Computed values

Q: What does HSE06 hybrid DFT give for Ni₂InTe (space group No. 57) (remark: doubtful: it includes the strain energy of another functional's geometry)?
A: The enthalpy of formation is -0.25 eV per atom.

Q: What does DFT-LDA give for WInO4 (space group P-3m1) (remark: doubtful: it includes the strain energy of another functional's geometry)?
A: The enthalpy of formation is -2.08 eV per atom.

Q: What does r2SCAN meta-GGA give for Ca4IrZn (space group C2/c) (remark: doubtful: it includes the strain energy of another functional's geometry)?
A: The enthalpy of formation is -0.28 eV per atom.

Task: estimate the RPA@r2SCAN result for Ti₂Ir₂SiGe (space group No. 187).
Answer: enthalpy of formation -0.78 eV per atom

Task: estimate the MACE-MPA-0 (machine-learned potential) result for ZrPt4Hg4 (space group I4/mmm).
Answer: enthalpy of formation -0.08 eV per atom

Q: What does r2SCAN meta-GGA give for Hf₆NO (space group No. 148)?
A: The enthalpy of formation is -1.25 eV per atom.

Q: What does DFT-LDA give for W₂AlInO₈ (space group No. 47) (remark: doubtful: it includes the strain energy of another functional's geometry)?
A: The enthalpy of formation is -2.33 eV per atom.

Q: What does SevenNet-0 (machine-learned potential) give for In₃AlGaP₅ (space group No. 20)?
A: The enthalpy of formation is -0.33 eV per atom.

Q: What does r2SCAN meta-GGA give for MgIn₂SeSTe₂ (space group No. 1)?
A: The enthalpy of formation is -0.79 eV per atom.

Q: What does PET-OMAD-S (machine-learned potential) give for HfZr₂PtAu₂Al₃ (space group No. 38)?
A: The enthalpy of formation is -0.81 eV per atom.

Q: What does PET-OMat-S (machine-learned potential) give for Ti₄Mn₂Rh₄Au₂Al₃Ga (space group No. 42)?
A: The enthalpy of formation is -0.68 eV per atom.

Q: What does PBEsol+D3(BJ) give for LiAuHg₄In₂S₈ (space group No. 6) (remark: doubtful: it includes the strain energy of another functional's geometry)?
A: The enthalpy of formation is -0.50 eV per atom.

Q: What does MS1 give for KScTe4 (space group P4/nbm)?
A: The enthalpy of formation is -0.91 eV per atom.

Q: What does r2SCAN meta-GGA give for V3Mo2Rh (space group P4/mmm)?
A: The enthalpy of formation is -0.22 eV per atom.

Q: What does DFT-LDA give for Ba₅Ca (space group No. 38) (remark: doubtful: it relaxed to a cell whose proportions differ from the given one's by over 8%)?
A: The enthalpy of formation is 0.08 eV per atom.

Q: What does GGA-PBEsol give for ZrTiFe2 (space group P4/mmm)?
A: The enthalpy of formation is -0.31 eV per atom.

Task: estimate the PET-OMAD-S (machine-learned potential) result for ScAgGe (space group No. 187).
Answer: enthalpy of formation -0.54 eV per atom

Task: estimate the rev-vdW-DF2 result for W₂MoSe₃STe₂ (space group No. 8).
Answer: enthalpy of formation -0.48 eV per atom

Q: What does HSE06 hybrid DFT give for CaCuPtGe₂ (space group No. 119) (remark: doubtful: it includes the strain energy of another functional's geometry)?
A: The enthalpy of formation is -0.61 eV per atom.

Task: estimate the HSE06 hybrid DFT result for ZrNbCN (space group No. 99).
Answer: enthalpy of formation -1.16 eV per atom

Task: estimate the r2SCAN meta-GGA result for Mg₄ZnSTe₄ (space group No. 1).
Answer: enthalpy of formation -1.04 eV per atom

Q: What does r2SCAN meta-GGA give for Hf₂Pd₂Au (space group No. 63)?
A: The enthalpy of formation is -0.73 eV per atom.

Task: estimate the DFT-LDA result for MnFe₆Ga (space group No. 187) (remark: doubtful: it includes the strain energy of another functional's geometry).
Answer: enthalpy of formation -0.06 eV per atom

Q: What does rev-vdW-DF2 give for SrGaAlS₄ (space group No. 125)?
A: The enthalpy of formation is -1.47 eV per atom.